Calculated properties

layered perovskite Ca$_3$O$_7$Ti$_2$; DFT (r2SCAN); bulk modulus: 156 GPa
Fr3CoF6 (P-1); r2SCAN+U shifted to the HSE06 gap; refractive index at 589 nm (at 52° from c): 1.59; refractive index at 589 nm (at 36° from b): 1.60; refractive index at 589 nm (at 40° from c): 1.61
InSr$_3$ (P4/mmm); DFT (r2SCAN); unscreened plasma energy of free electrons: 3.43 eV; lowest plasmon: 8.72 eV; plasmonic quality −ε1/ε2 at 633 nm: 1.3; sunlight absorbed by an opaque piece: 34 %; daylight through a 10 nm film: 61 %; width of hyperbolic range: 0.00 eV
BaCo$_5$La$_4$O$_{15}$ (P-1); hybrid DFT (HSE06); computed band gap: 1.52 eV
CrPd$_6$Sn (P4/mmm); DFT (r2SCAN); states at the Fermi level per eV per atom of its element (Cr 3d): 1.72; states at the Fermi level per eV per atom of its element (Pd 4d): 0.75; states at the Fermi level per eV per atom of its element (Sn 5s): 0.079; states at the Fermi level per eV per atom of its element (Sn 5p): 0.29
Br$_6$HgKLa (P-31c); r2SCAN+rVV10; volume: 36.2 Å³/atom
C$_6$H$_7$NO$_2$S (Pc); r2SCAN+rVV10 shifted to the HSE06 gap; refractive index at long wavelengths: 1.76; electronic permittivity: 3.09; refractive index at 589 nm: 1.80; birefringence at long wavelengths: 0.187; birefringence at 589 nm: 0.213; Abbe number: 26
Cu$_2$Ni$_4$Sc (I4/mmm); DFT (r2SCAN); formation energy: -0.13 eV/atom
Al$_5$Fe$_2$Ta (I4/mmm); DFT (r2SCAN); mean Bader basin volume (Ta): 23.9 Å³; mean Bader basin volume (Fe): 18.2 Å³; mean Bader basin volume (Al): 10.4 Å³
ScZn$_2$ (Imma); DFT (r2SCAN); reflectance (450 nm): 40 %; reflectance (550 nm): 47 %; reflectance (633 nm): 58 %; reflectance (650 nm): 59 %
F$_6$GdV (Fm-3m); r2SCAN+U; mean Bader charge (Gd): 2.39 e; mean Bader charge (V): 2.17 e; mean Bader charge (F): -0.76 e
C$_2$InSTi$_4$ (P-6m2); DFT (r2SCAN); plasma frequency: 2.87 eV; rms Fermi velocity: 4.08 ×10⁵ m/s; resistivity times mean free path: 25.1 ×10⁻¹⁶ Ω m²; lowest plasma frequency: 2.08 eV; highest plasma frequency: 3.19 eV; resistivity times mean free path along best axis: 19.8 ×10⁻¹⁶ Ω m²